compound	case	method	remark	change in transition-state energy from the clean surface, with both energies relative to the gas [eV]
reaction Ir(hfac)(CO)2* → Ir(CF3C(O)CC(CF3)O)(CO)2* + H* on Ir(111) precovered with 15.5 Zn per nm²	1.61 nm² cell, hfac: hexafluoroacetylacetonate	optB88-vdW//rev-vdW-DF2	the same calculation in rev-vdW-DF2 missed its lab check on clean surfaces' barriers; it binds differently on the clean surface	2.68
the reaction Ni(CH2CHCH2)* → Ni* + CH2CHCH2* on Si-terminated NiSi2(111) precovered with 7.8 Si per nm²	1.15 nm² cell	optB88-vdW//rev-vdW-DF2	the same calculation in rev-vdW-DF2 missed its lab check on clean surfaces' barriers; the saddle has no imaginary mode on a rigid slab; DFT didn't follow the whole path; the clean surface's value is doubtful; it binds differently on the clean surface	0.54